Computed values

OH⁻-mediated Si–N bond breaking in the SiF₃-N(SiH₃)₂ cluster model of silicon nitride in water (2 added explicit waters, c(etchant) = 1 mol/L, along the associative path) was studied in ωB97M-V/SMD//B3LYP-D4 (remark: this method missed its lab check; ωB97M-V's Si-N barriers are far below those from measured etch rates), where its activation free energy at 25 °C (largest rise from the reactants or any earlier minimum) equals 83.0 kJ/mol and its log10 of the per-bond transition state theory rate in s⁻¹ at 25 °C in 1 M etchant equals -1.8. Within r2SCAN, brittle cleavage along a (10-10) sheet of Fe solutes occupying Al lattice sites in AlN (No. 186) (wurtzite, 1.62 Fe atoms/nm² (1 per 4 primitive surface cells), charge-neutral supercell, cleaved across an interlayer spacing of 1.79 Å, both faces terminated by Al and N) is found to have a rigid-body separation energy E_sep at a crack opening of 0.25 Å of 0.562 J/m2, a rigid-body separation energy E_sep at a crack opening of 0.45 Å of 1.384 J/m2, a rigid-body separation energy E_sep at a crack opening of 0.65 Å of 2.230 J/m2, a rigid-body separation energy E_sep at a crack opening of 0.9 Å of 3.165 J/m2, a rigid-body separation energy E_sep at a crack opening of 1.4 Å of 4.461 J/m2 and a rigid-body separation energy E_sep at a crack opening of 2.2 Å of 5.360 J/m2. the reactant adduct of the vapor-phase abstraction step Hf(CH₃O)₄ + F → Hf(CH₃O)₃(HCHO) + HF (spin-1/2 state) was studied in ωB97M-V//ωB97X-D3(BJ) (remark: not checked against measurements), where its enthalpy relative to the separated reactants at 298 K equals -226.3 kJ/mol. the reaction CHOH* → CH* + OH* on Al-terminated D023-ZrAl3(110) was studied in optB88-vdW//rev-vdW-DF2 (remark: not checked against measurements), where its reaction energy with each species adsorbed separately equals -2.29 eV.